{"compound": "Ruddlesden-Popper Sr3Ti2O7", "system": "(001) film at +0.5% biaxial strain, space group I4/mmm", "method": "r2SCAN+rVV10", "remark": "not checked against measurements", "oxygen character of the valence-band-edge states": 0.98, "titanium character of the conduction-band-edge states": 0.94}
{"compound": "anatase cell of 8 TiO2 units with magnesium replacing 1 of the titanium atoms and 2 H in the interstices", "system": "most stable configuration found, fully relaxed cell, P1 symmetry", "method": "r2SCAN+rVV10", "remark": "not checked against measurements", "oxygen character of the valence-band-edge states": 0.97, "titanium character of the conduction-band-edge states": 0.98}
{"compound": "rutile TiO2 codoped with 1 Ca_Ti and 2 Ta_Ti per 16 f.u.", "system": "most stable configuration found, fully relaxed cell, P1 symmetry", "method": "r2SCAN+rVV10", "remark": "not checked against measurements; the rutile cell can't hold a distortion that may lower it", "oxygen character of the valence-band-edge states": 0.98, "titanium character of the conduction-band-edge states": 0.88, "oxygen character of the conduction-band-edge states": 0.06, "tantalum character of the conduction-band-edge states": 0.06}
{"compound": "Be-doped rock-salt MgO (5 Be replacing Mg in 16 formula units)", "system": "P1, one SQS, σij = 0", "method": "r2SCAN+rVV10", "remark": "not checked against measurements", "oxygen character of the valence-band-edge states": 0.96, "oxygen character of the conduction-band-edge states": 0.52, "magnesium character of the conduction-band-edge states": 0.33, "beryllium character of the conduction-band-edge states": 0.16}
{"compound": "CaTiO3 (perovskite, 8 f.u.) with Y-for-Ti substitution (×2) and O vacancy (×1)", "system": "most stable configuration found, fully relaxed cell, P1 symmetry", "method": "r2SCAN+rVV10", "remark": "not checked against measurements", "oxygen character of the valence-band-edge states": 0.94, "titanium character of the conduction-band-edge states": 0.85, "oxygen character of the conduction-band-edge states": 0.10}
{"compound": "perovskite polymorph of SrZrO3", "system": "(111) film, -2% epitaxial strain, P21/c structure", "method": "r2SCAN+rVV10", "remark": "not checked against measurements", "oxygen character of the valence-band-edge states": 0.95, "zirconium character of the conduction-band-edge states": 0.83, "strontium character of the conduction-band-edge states": 0.10, "oxygen character of the conduction-band-edge states": 0.07}
{"compound": "Ruddlesden-Popper Sr4Ti3O10 with 1 Al for Ti and 1 Nb for Ti in 2 formula units", "system": "lowest arrangement found, stress-free, space group Cmmm", "method": "r2SCAN+rVV10", "remark": "not checked against measurements", "oxygen character of the valence-band-edge states": 0.99, "titanium character of the conduction-band-edge states": 0.95}
{"compound": "perovskite polymorph of SrTiO3", "system": "(001)-oriented film under 0% biaxial strain, space group Cc", "method": "r2SCAN+rVV10", "remark": "not checked against measurements; its symmetry isn't settled", "oxygen character of the valence-band-edge states": 0.98, "titanium character of the conduction-band-edge states": 0.93}
{"compound": "nitrogen- and fluorine-doped TiO2 anatase (1 N and 1 F in place of oxygen in 16 formula units)", "system": "lowest-energy atomic arrangement found, Pmm2 after optimization at zero stress", "method": "r2SCAN+rVV10", "remark": "not checked against measurements", "oxygen character of the valence-band-edge states": 0.62, "nitrogen character of the valence-band-edge states": 0.29, "titanium character of the valence-band-edge states": 0.09, "titanium character of the conduction-band-edge states": 0.98}
{"compound": "rutile TiO2 with 2 Mg for Ti and 4 Ta for Ti in 12 formula units", "system": "lowest arrangement found, stress-free, space group Cmmm", "method": "r2SCAN+rVV10", "remark": "not checked against measurements", "oxygen character of the valence-band-edge states": 0.99, "titanium character of the conduction-band-edge states": 0.77, "tantalum character of the conduction-band-edge states": 0.18, "oxygen character of the conduction-band-edge states": 0.05}
{"compound": "gallium- and antimony-doped TiO2 anatase (1 Ga and 1 Sb in place of titanium in 8 formula units)", "system": "lowest in energy of the arrangements tried, relaxed to σij = 0, P-42m space group", "method": "r2SCAN+rVV10", "remark": "not checked against measurements", "oxygen character of the valence-band-edge states": 0.97, "titanium character of the conduction-band-edge states": 0.98}
{"compound": "a (001) superlattice of rutile TiO2 and GeO2", "system": "1 and 1 cation planes in turn, stress-free, space group Cmmm", "method": "r2SCAN+rVV10", "remark": "not checked against measurements", "oxygen character of the valence-band-edge states": 0.99, "titanium character of the conduction-band-edge states": 0.72, "germanium character of the conduction-band-edge states": 0.17, "oxygen character of the conduction-band-edge states": 0.11}
{"compound": "TiO2 in its rutile form", "system": "(110) film clamped to the lattice of SnO2, space group Ima2", "method": "r2SCAN+rVV10", "remark": "not checked against measurements", "oxygen character of the valence-band-edge states": 0.99, "titanium character of the conduction-band-edge states": 0.93, "oxygen character of the conduction-band-edge states": 0.07}
{"compound": "rutile TiO2 codoped with 1 Zn_Ti and 2 Sb_Ti per 8 f.u.", "system": "most stable configuration found, fully relaxed cell, orthorhombic Imm2", "method": "r2SCAN+rVV10", "remark": "not checked against measurements", "oxygen character of the valence-band-edge states": 0.99, "titanium character of the conduction-band-edge states": 0.82, "oxygen character of the conduction-band-edge states": 0.11, "antimony character of the conduction-band-edge states": 0.05}
{"compound": "Zr-alloyed SrTiO3 perovskite with 1 Zr on the Ti sublattice per 4 formula units", "system": "epitaxial (111) film, +2% in-plane biaxial strain, P1 symmetry", "method": "r2SCAN+rVV10", "remark": "not checked against measurements; for one orientation of the dopants", "oxygen character of the valence-band-edge states": 0.97, "titanium character of the conduction-band-edge states": 0.88, "oxygen character of the conduction-band-edge states": 0.09}
{"compound": "rutile TiO2 with 2 Al for Ti and 1 O vacancy in 16 formula units", "system": "lowest arrangement found, (101) film clamped to the lattice of IrO2, space group Cm", "method": "r2SCAN+rVV10", "remark": "not checked against measurements; the rutile cell can't hold a distortion that may lower it; functionals give different space groups; for one orientation of the dopants", "oxygen character of the valence-band-edge states": 0.98, "titanium character of the conduction-band-edge states": 0.95, "oxygen character of the conduction-band-edge states": 0.05}
{"compound": "perovskite polymorph of BaZrO3", "system": "(001) film at +1% biaxial strain, space group Fmmm", "method": "r2SCAN+rVV10", "remark": "not checked against measurements; its symmetry isn't settled", "oxygen character of the valence-band-edge states": 0.99, "zirconium character of the conduction-band-edge states": 0.89, "barium character of the conduction-band-edge states": 0.07}
{"compound": "anatase TiO2 with 2 B for Ti and 1 O vacancy in 16 formula units", "system": "lowest arrangement found, stress-free, space group P-1", "method": "r2SCAN+rVV10", "remark": "not checked against measurements", "oxygen character of the valence-band-edge states": 0.97, "titanium character of the conduction-band-edge states": 0.97}
{"compound": "Mg/F co-substituted anatase TiO2 with 1 Mg on the Ti sublattice and 2 F on the O sublattice per 16 f.u.", "system": "most stable configuration found, fully relaxed cell, C2 symmetry", "method": "r2SCAN+rVV10", "remark": "not checked against measurements", "oxygen character of the valence-band-edge states": 0.97, "titanium character of the conduction-band-edge states": 0.98}
{"compound": "anatase TiO2 with 1 Gd for Ti and 1 F for O in 8 formula units", "system": "lowest arrangement found, stress-free, space group Cm", "method": "r2SCAN+rVV10", "remark": "not checked against measurements; 4f levels left out", "oxygen character of the valence-band-edge states": 0.94, "titanium character of the conduction-band-edge states": 0.98}
{"compound": "Ruddlesden-Popper phase Ba3Ti2O7", "system": "(001) film at 0% biaxial strain, space group Fmm2", "method": "r2SCAN+rVV10", "remark": "not checked against measurements", "oxygen character of the valence-band-edge states": 0.98, "titanium character of the conduction-band-edge states": 0.90, "oxygen character of the conduction-band-edge states": 0.08}
{"compound": "Ruddlesden-Popper phase Sr4Ti3O10", "system": "(001) film at +1% biaxial strain, space group Fmm2", "method": "r2SCAN+rVV10", "remark": "not checked against measurements", "oxygen character of the valence-band-edge states": 0.98, "titanium character of the conduction-band-edge states": 0.94}
{"compound": "(111)-oriented SrTiO3/SrZrO3 perovskite superlattice", "system": "unstressed stack of alternating 2- and 2-cation-plane slabs, Pc", "method": "r2SCAN+rVV10", "remark": "not checked against measurements", "oxygen character of the valence-band-edge states": 0.96, "titanium character of the conduction-band-edge states": 0.82, "zirconium character of the conduction-band-edge states": 0.10}
{"compound": "rutile (TiO2)_12 cell with Sc occupying 3 of the Ti sites and 1 of the interstitial sites", "system": "most stable configuration found, fully relaxed cell, P1 symmetry", "method": "r2SCAN+rVV10", "remark": "not checked against measurements; the rutile cell can't hold a distortion that may lower it", "oxygen character of the valence-band-edge states": 0.97, "titanium character of the conduction-band-edge states": 0.92, "oxygen character of the conduction-band-edge states": 0.06}
{"compound": "TiO2 (anatase, 16 f.u. cell, 1 Si in place of Ti)", "system": "unstressed P-4m2 structure", "method": "r2SCAN+rVV10", "remark": "not checked against measurements", "oxygen character of the valence-band-edge states": 0.96, "titanium character of the conduction-band-edge states": 0.98}
{"compound": "rutile TiO2 supercell (16 formula units) containing 1 oxygen vacancy and 2 Al substituting for Ti", "system": "lowest arrangement found, stress-free, space group Fmm2", "method": "r2SCAN+rVV10", "remark": "not checked against measurements", "oxygen character of the valence-band-edge states": 0.98, "titanium character of the conduction-band-edge states": 0.95, "oxygen character of the conduction-band-edge states": 0.05}
{"compound": "anatase TiO2 with 1 Sn for Ti in 8 formula units", "system": "stress-free, space group P-42m", "method": "r2SCAN+rVV10", "remark": "not checked against measurements", "oxygen character of the valence-band-edge states": 0.97, "titanium character of the conduction-band-edge states": 0.98}
{"compound": "perovskite polymorph of SrHfO3", "system": "epitaxial (001) film, in-plane biaxial strain of +1%, orthorhombic Pnma", "method": "r2SCAN+rVV10", "remark": "not checked against measurements", "oxygen character of the valence-band-edge states": 0.93, "hafnium character of the conduction-band-edge states": 0.82, "strontium character of the conduction-band-edge states": 0.12, "oxygen character of the conduction-band-edge states": 0.06}
{"compound": "Ge-alloyed CaTiO3 perovskite with 1 Ge on the Ti sublattice per 8 formula units", "system": "unstressed P-1 structure", "method": "r2SCAN+rVV10", "remark": "not checked against measurements", "oxygen character of the valence-band-edge states": 0.95, "titanium character of the conduction-band-edge states": 0.95}
{"compound": "rutile TiO2 with 1 Zr for Ti in 8 formula units", "system": "(101) film clamped to the lattice of RuO2, space group P-1", "method": "r2SCAN+rVV10", "remark": "not checked against measurements; for one orientation of the dopants", "oxygen character of the valence-band-edge states": 0.98, "titanium character of the conduction-band-edge states": 0.94, "oxygen character of the conduction-band-edge states": 0.05}
{"compound": "coherent periodic TiO2/ZrO2 multilayer in the anatase structure with (100)-oriented layers", "system": "alternating 1 and 1 cation layers, stress-free, space group P21/m", "method": "r2SCAN+rVV10", "remark": "not checked against measurements", "oxygen character of the valence-band-edge states": 0.96, "titanium character of the conduction-band-edge states": 0.91, "oxygen character of the conduction-band-edge states": 0.08}
{"compound": "indium- and tantalum-doped TiO2 anatase (2 In and 2 Ta in place of titanium in 8 formula units)", "system": "lowest in energy of the arrangements tried, relaxed to σij = 0, P-1 space group", "method": "r2SCAN+rVV10", "remark": "not checked against measurements", "oxygen character of the valence-band-edge states": 0.95, "titanium character of the conduction-band-edge states": 0.95, "oxygen character of the conduction-band-edge states": 0.05}